Calculations on Fm-3m Ca(111) on R-3m KLaTe2(10-14) with r²SCAN+rVV10 with HSE06 band edges (remark: this method failed a lab check: a barrier's change between two metals on one substrate) yield an electron injection barrier of 0.166 eV and a hole injection barrier of 1.79 eV.
Calculations on ML SnS in contact with ZrTe2 with r²SCAN+rVV10 with HSE06 band edges (remark: this method failed a lab check: a barrier's change between two contacts, against spectra) yield an electron injection barrier of 1.76 eV and a hole injection barrier of 0.378 eV.
Calculations on a cubic Al (100)/rhombohedral CaCN2 (11-20) stack, lattice match 4 with r²SCAN+rVV10 with HSE06 band edges (remark: this method failed a lab check: a barrier's change between two metals on one substrate) yield an electron injection barrier of 2.16 eV and a hole injection barrier of 2.69 eV.
With r²SCAN+rVV10 with HSE06 band edges, we obtain for a hexagonal Nb3Se4 (10-10)/cubic AlAs (110) stack (remark: this method failed a lab check: a barrier's change between two metals on one substrate) an electron injection barrier of 1.10 eV and a hole injection barrier of 0.884 eV.
With r²SCAN+rVV10 with HSE06 band edges, we obtain for Fm-3m Cu(111) on P2/c YTaO4(010) (remark: this method failed a lab check: a barrier's change between two metals on one substrate) an electron injection barrier of 1.03 eV and a hole injection barrier of 4.60 eV.
With r²SCAN+rVV10 with HSE06 band edges, we obtain for a tetragonal Nb3Si2 (110)/trigonal CaSb2O6 (10-11) stack (remark: this method failed a lab check: a barrier's change between two metals on one substrate) an electron injection barrier of 0.578 eV and a hole injection barrier of 4.23 eV.
Calculations on a cubic LaRh2 (110)/orthorhombic GeSe (001) stack with r²SCAN+rVV10 with HSE06 band edges (remark: this method failed a lab check: a barrier's change between two metals on one substrate) yield an electron injection barrier of 0.954 eV and a hole injection barrier of 0.378 eV.
With r²SCAN+rVV10 with HSE06 band edges, we obtain for a TaN (10-11) (P-62m)/orthorhombic Ca3VN3 (100) stack, lattice match 2 (remark: this method failed a lab check: a barrier's change between two metals on one substrate) an electron injection barrier of 1.29 eV and a hole injection barrier of 0.615 eV.
With r²SCAN+rVV10 with HSE06 band edges, we obtain for a cubic Ca (100)/rhombohedral CaCO3 (10-14) stack (remark: this method failed a lab check: a barrier's change between two metals on one substrate) an electron injection barrier of 1.30 eV and a hole injection barrier of 5.84 eV.
Calculations on Im-3m V(110) on P42/nmc ZrO2(100), fit 2 with r²SCAN+rVV10 with HSE06 band edges (remark: this method failed a lab check: a barrier's change between two metals on one substrate) yield an electron injection barrier of 0.893 eV and a hole injection barrier of 4.80 eV.
With r²SCAN+rVV10 with HSE06 band edges, we obtain for a tetragonal Ni2B (211)/orthorhombic NaAlF4 (010) stack (remark: this method failed a lab check: a barrier's change between two metals on one substrate) an electron injection barrier of 3.88 eV and a hole injection barrier of 5.41 eV.
Calculations on an orthorhombic Ni2Si (001)/orthorhombic Sr2GeSe4 (010) stack with r²SCAN+rVV10 with HSE06 band edges (remark: this method failed a lab check: a barrier's change between two metals on one substrate) yield an electron injection barrier of 0.701 eV and a hole injection barrier of 1.93 eV.
With r²SCAN+rVV10 with HSE06 band edges, we obtain for a cubic TiN (100)/orthorhombic CaPtO3 (010) stack, lattice match 3 (remark: this method failed a lab check: a barrier's change between two metals on one substrate) an electron injection barrier of 0.840 eV and a hole injection barrier of 2.27 eV.
With r²SCAN+rVV10 with HSE06 band edges, we obtain for a hexagonal Re (10-11)/trigonal Mg4Ta2O9 (0001) stack (remark: this method failed a lab check: a barrier's change between two metals on one substrate) an electron injection barrier of 1.91 eV and a hole injection barrier of 3.98 eV.
With r²SCAN+rVV10 with HSE06 band edges, we obtain for a hexagonal Mg (0001)/trigonal La2O3 (0001) stack (remark: this method failed a lab check: a barrier's change between two metals on one substrate) an electron injection barrier of 1.37 eV and a hole injection barrier of 3.91 eV.
Calculations on a cubic Rh (110)/tetragonal CuBS2 (110) stack with r²SCAN+rVV10 with HSE06 band edges (remark: this method failed a lab check: a barrier's change between two metals on one substrate) yield an electron injection barrier of 1.55 eV and a hole injection barrier of 1.18 eV.
With r²SCAN+rVV10 with HSE06 band edges, we obtain for a hexagonal C (0001)/orthorhombic BaSiO3 (001) stack (remark: this method failed a lab check: a barrier's change between two metals on one substrate) an electron injection barrier of 4.35 eV and a hole injection barrier of 2.11 eV.
With r²SCAN+rVV10 with HSE06 band edges, we obtain for I4/mcm Ni2B(110) on P4/nmm Ba2OTe(001) (remark: this method failed a lab check: a barrier's change between two metals on one substrate) an electron injection barrier of 0.0670 eV and a hole injection barrier of 2.35 eV.
Calculations on a cubic ErAs (100)/hexagonal InGaO3 (11-20) stack with r²SCAN+rVV10 with HSE06 band edges (remark: this method failed a lab check: a barrier's change between two metals on one substrate; 4f levels left out) yield an electron injection barrier of 0.0403 eV and a hole injection barrier of 3.26 eV.
With r²SCAN+rVV10 with HSE06 band edges, we obtain for I4/mmm In(110) on Fm-3m CaO(100) (remark: this method failed a lab check: a barrier's change between two metals on one substrate) an electron injection barrier of 2.04 eV and a hole injection barrier of 3.27 eV.
With r²SCAN+rVV10 with HSE06 band edges, we obtain for a cubic Cu (100)/monoclinic ScTaO4 (110) stack (remark: this method failed a lab check: a barrier's change between two metals on one substrate) an electron injection barrier of 1.77 eV and a hole injection barrier of 4.03 eV.
With r²SCAN+rVV10 with HSE06 band edges, we obtain for an orthorhombic NiSi (001)/cubic Mg3P2 (110) stack (remark: this method failed a lab check: a barrier's change between two metals on one substrate) an electron injection barrier of 0.495 eV and a hole injection barrier of 1.74 eV.
With r²SCAN+rVV10 with HSE06 band edges, we obtain for a cubic NdTe (100)/monoclinic La2Si2O7 (001) stack (remark: this method failed a lab check: a barrier's change between two metals on one substrate; 4f levels left out) an electron injection barrier of 1.45 eV and a hole injection barrier of 5.50 eV.
Calculations on a cubic Ag (110)/monoclinic Ba3As14 (010) stack with r²SCAN+rVV10 with HSE06 band edges (remark: this method failed a lab check: a barrier's change between two metals on one substrate) yield an electron injection barrier of 0.723 eV and a hole injection barrier of 1.03 eV.
With r²SCAN with HSE06 band edges, we obtain for Si (111) with a Sn overlayer an electron injection barrier of 0.683 eV and a hole injection barrier of 0.436 eV. When Sn on Si is measured, the Schottky barrier for electrons is 0.58 eV (100 to 200 K, n-type, polycrystalline contact, (111) and (100) faces, C-V).
Calculations on R-3m LiPb(10-11) on P21/c LaVO4(001) with r²SCAN+rVV10 with HSE06 band edges (remark: this method failed a lab check: a barrier's change between two metals on one substrate) yield an electron injection barrier of 0.601 eV and a hole injection barrier of 4.52 eV.
Calculations on Cd2SeTe (110) with a Na overlayer with r²SCAN with HSE06 band edges (remark: this method failed a lab check: a barrier's change between two contacts on one III–V crystal; this method failed a lab check: a barrier's change between two nitrides or other such compounds on Si or Ge) yield an electron injection barrier of 0.113 eV and a hole injection barrier of 0.984 eV.
Calculations on a cubic Al (110)/hexagonal In2Se3 (10-10) stack with r²SCAN+rVV10 with HSE06 band edges (remark: this method failed a lab check: a barrier's change between two metals on one substrate) yield an electron injection barrier of 0.330 eV and a hole injection barrier of 1.53 eV.
With r²SCAN with HSE06 band edges, we obtain for Ge (110) with a BaGe overlayer an electron injection barrier of 0.438 eV and a hole injection barrier of 0.214 eV.
With r²SCAN with HSE06 band edges, we obtain for InGaP2 (110) with a CaSi overlayer (remark: this method failed a lab check: a barrier's change between two contacts on one III–V crystal; this method failed a lab check: a barrier's change between two nitrides or other such compounds on Si or Ge) an electron injection barrier of 0.483 eV and a hole injection barrier of 1.25 eV.
With r²SCAN+rVV10 with HSE06 band edges, we obtain for P63/mmc La(0001) on Pmc21 AlGaN2(010) [wurtzite (10-10)] (remark: this method failed a lab check: a barrier's change between two metals on one substrate) an electron injection barrier of 1.75 eV and a hole injection barrier of 2.64 eV.
With r²SCAN+rVV10 with HSE06 band edges, we obtain for Ir(001) on MgF2(110) (rutile structure) an electron injection barrier of 3.56 eV.